First-principles data

## wurtzite CoO(0001) with 5.7 bridging OH per nm² (a model of native cobalt oxide), MoCl5 adsorbed on a full inhibitor layer of acetylacetone (enol) (bound by Hacac + OH* → C5H7O2* + H2O; 2.8 per nm²), less one molecule per cell,, 1.40 nm² surface unit cell, gas-phase pressure of 10 Pa
transition-state theory on rev-vdW-DF2//r2SCAN+rVV10 results
remark: not checked against measurements; a surface atom is drawn up, over an unknown barrier; its electronic state is in doubt; this method nearly closes the oxide's gap; with estimated vibrations
log10 of the equilibrium fractional coverage of the molecular (non-dissociated) precursor state at 400 °C, ignoring its reactions: 0.0

## methylated amorphous SiO2 (a model of SiOCH), with 2.8 Si-CH3 and 1.4 OH per nm², bis(cyclopentadienyl)ruthenium adsorbed, 1.45 nm² cell, gas at 10 Pa
transition-state theory on ωB97M-V//r2SCAN+rVV10 results
remark: not checked against measurements; one patch of a glass that a learned potential made; the slab may have a lower form
log10 of the equilibrium fractional coverage of the molecular (non-dissociated) precursor state at 250 °C, ignoring its reactions: -5.7

## amorphous MoO3 surface bearing 4.1 OH groups per square nanometer, a model of the native oxide on Mo metal, tricarbonyl(cycloheptatriene)molybdenum adsorbed, 1.46 nm² surface unit cell, gas-phase pressure of 10 Pa
transition-state theory on r2SCAN+rVV10 results
remark: not checked against measurements; an electron probably moves on adsorption; one patch of a glass that a learned potential made
log10 of the equilibrium fractional coverage of the molecular (non-dissociated) precursor state at 250 °C, ignoring its reactions: -4.0

## bare Cu(111) surface, RuO4 adsorbed on a full inhibitor layer of butanethiol (bound by BuSH → C4H9S* + ½ H2; 6.1 per nm²), 1.48 nm² surface unit cell, gas-phase pressure of 10 Pa
transition-state theory on rev-vdW-DF2//r2SCAN+rVV10 results
remark: not checked against measurements; the adsorbed precursor is ionized, so this holds only at about one per cell; with estimated vibrations
log10 of the equilibrium fractional coverage of the molecular (non-dissociated) precursor state at 250 °C, ignoring its reactions: -4.5

## pristine (100) surface of TiN, (1-ethyl-1,4-cyclohexadiene)(ethylbenzene)ruthenium adsorbed on a full inhibitor layer of butanethiol (bound by BuSH → C4H9S* + ½ H2; 5.6 per nm²), less one molecule per cell,, 1.78 nm² surface unit cell, gas-phase pressure of 10 Pa
transition-state theory on rev-vdW-DF2//r2SCAN+rVV10 results
remark: not checked against measurements; the reference layer relaxed to a lower form; with estimated vibrations
log10 of the equilibrium fractional coverage of the molecular (non-dissociated) precursor state at 250 °C, ignoring its reactions: -10.6

## bare W(110) surface, HfI4 adsorbed on a full inhibitor layer of bis(dimethylamino)dimethylsilane (bound by SiMe2(NMe2)2 → SiC4H12N* + C2H6N*; 1.3 per nm²), less one molecule per cell,, 1.48 nm² surface unit cell, gas-phase pressure of 10 Pa
transition-state theory on optB88-vdW//r2SCAN+rVV10 results
remark: not checked against measurements; with estimated vibrations
log10 of the equilibrium fractional coverage of the molecular (non-dissociated) precursor state at 250 °C, ignoring its reactions: 0.0

## a-Si3N4 with 4.3 NH2/nm² and 4.3 NH/nm², (1-ethyl-1,4-cyclohexadiene)(ethylbenzene)ruthenium adsorbed on a full inhibitor layer of acetic acid (bound by AcOH + NH2* → C2H3O2* + NH3; 4.3 per nm²), less one molecule per cell,, 1.16 nm² surface unit cell, gas-phase pressure of 10 Pa
transition-state theory on optB88-vdW//r2SCAN+rVV10 results
remark: not checked against measurements; crowded by its periodic images; one patch of a glass that a learned potential made; the slab has a lower form; with estimated vibrations
log10 of the equilibrium fractional coverage of the molecular (non-dissociated) precursor state at 250 °C, ignoring its reactions: -3.6

## bare Ru(0001) surface, tetrakis(dimethylamido)hafnium adsorbed on a full inhibitor layer of benzaldehyde (bound by benzaldehyde → C7H5O* + ½ H2; 2.5 per nm²), 1.57 nm² surface unit cell, gas-phase pressure of 10 Pa
transition-state theory on rev-vdW-DF2//r2SCAN+rVV10 results
remark: not checked against measurements; with estimated vibrations
log10 of the equilibrium fractional coverage of the molecular (non-dissociated) precursor state at 250 °C, ignoring its reactions: -8.6

## AlN(0001) with 75% of the surface Al atoms bearing NH2 and 25% bearing NH3, bis(dimethylamino)dimethylsilane adsorbed, 1.00 nm² surface unit cell, gas-phase pressure of 10 Pa
transition-state theory on rev-vdW-DF2//r2SCAN+rVV10 results
remark: not checked against measurements; the polar slab has an unscreened field
log10 of the equilibrium fractional coverage of the molecular (non-dissociated) precursor state at 250 °C, ignoring its reactions: -9.5

## hydroxylated m-ZrO2(-111) surface (4.5 bridging OH/nm²), tetrakis(dimethylamido)hafnium adsorbed on a full inhibitor layer of aniline (bound by aniline + OH* → C6H6N* + H2O; 2.3 per nm²), 1.33 nm² surface unit cell, gas-phase pressure of 10 Pa
transition-state theory on ωB97M-V//r2SCAN+rVV10 results
remark: not checked against measurements; it binds more strongly between the inhibitors; rates may be too high at low temperature; with estimated vibrations
log10 of the equilibrium fractional coverage of the molecular (non-dissociated) precursor state at 250 °C, ignoring its reactions: -5.7

## amorphous Al2O3 with 7.2 OH per nm², MoO2Cl2 adsorbed on a full inhibitor layer of dichlorodimethylsilane (bound by SiMe2Cl2 + H* → SiC2H6Cl* + HCl; 3.6 per nm²), 1.11 nm² cell, gas at 10 Pa
transition-state theory on r2SCAN+rVV10 results
remark: not checked against measurements; one patch of a glass that a learned potential made; the slab has a lower form; with estimated vibrations
log10 of the equilibrium fractional coverage of the molecular (non-dissociated) precursor state at 400 °C, ignoring its reactions: -10.1

## amorphous HfO2 with 6.7×10¹⁴ OH/cm², MoO2Cl2 adsorbed on a full inhibitor layer of acetylacetone (enol) (bound by Hacac + OH* → C5H7O2* + H2O; 3.3 per nm²), 1.19 nm² surface unit cell, gas-phase pressure of 10 Pa
transition-state theory on rev-vdW-DF2//r2SCAN+rVV10 results
remark: not checked against measurements; one patch of a glass that a learned potential made; with estimated vibrations
log10 of the equilibrium fractional coverage of the molecular (non-dissociated) precursor state at 400 °C, ignoring its reactions: -9.2

## bare C54-TiSi2(001), tricarbonyl(trimethylenemethane)ruthenium adsorbed on a full inhibitor layer of (dimethylamino)trimethylsilane (bound by SiMe3(NMe2) → SiC3H9* + C2H6N*; 1.3 per nm²), less one molecule per cell,, 1.57 nm² cell, gas at 10 Pa
transition-state theory on rev-vdW-DF2//r2SCAN+rVV10 results
remark: not checked against measurements; the adsorbed molecule has taken so much charge that it has all but reacted; the slab has a lower form; with estimated vibrations
log10 of the equilibrium fractional coverage of the molecular (non-dissociated) precursor state at 250 °C, ignoring its reactions: 0.0

## bare Mo(110) surface, hexanethiol adsorbed, 1.12 nm² surface unit cell, gas-phase pressure of 10 Pa
transition-state theory on rev-vdW-DF2//r2SCAN+rVV10 results
remark: this method missed its lab check on desorption
log10 of the equilibrium fractional coverage of the molecular (non-dissociated) precursor state at 250 °C, ignoring its reactions: 0.0

## amorphous Ta2O5 with 4.7×10¹⁴ OH/cm², MoOF4 adsorbed, 1.27 nm² surface unit cell, gas-phase pressure of 10 Pa
transition-state theory on optB88-vdW//r2SCAN+rVV10 results
remark: not checked against measurements; includes a surface proton's move; one patch of a glass that a learned potential made; the slab has a lower form
log10 of the equilibrium fractional coverage of the molecular (non-dissociated) precursor state at 250 °C, ignoring its reactions: 0.0